{"compound": "Al₂ZnHf", "space_group": "Cmcm, orthorhombic", "system": "(1 3 2) surface plane", "method": "r²SCAN", "work function [eV]": 4.05}
{"compound": "MnCo2Ga4", "space_group": "P4/mmm", "system": "(111) surface", "method": "r²SCAN", "work function [eV]": 4.32}
{"compound": "HgTmO", "space_group": "P4/nmm, tetragonal", "system": "(0 0 1) surface plane", "method": "r²SCAN", "work function [eV]": 3.32}
{"compound": "Hg3In4S", "space_group": "R-3m", "system": "(01-18) surface", "method": "r2SCAN+rVV10", "work function [eV]": 3.97}
{"compound": "Ag₄LaSi₂", "space_group": "Cmmm, orthorhombic", "system": "(0 1 0) surface plane", "method": "r²SCAN", "work function [eV]": 3.93}
{"compound": "Ta₅Se₂", "space_group": "I4/mmm, tetragonal", "system": "(0 0 1) surface plane", "method": "r2SCAN+rVV10", "work function [eV]": 3.89}
{"compound": "MgSc₂N", "space_group": "P6₃/mmc, hexagonal", "system": "(10-10) surface plane", "method": "r²SCAN", "work function [eV]": 3.31}
{"compound": "InPd₃Sr₂", "space_group": "R-3m, rhombohedral", "system": "(0001) surface plane", "method": "r²SCAN", "work function [eV]": 2.65}